Simulation summary

PBEsol predicts that BaIrAs (P213) has a logarithmic mean energy of the phonons that couple of 11.8 meV and a product of λ and the phonons' mean square energy of 71 meV².